r2SCAN+rVV10 gives Sc2AlN3 (space group Immm, orthorhombic) a computed E_gap of 0.90 eV.
HSE06@PBE gives Ga5AlP6 (space group Pm, monoclinic) a computed E_gap of 2.34 eV.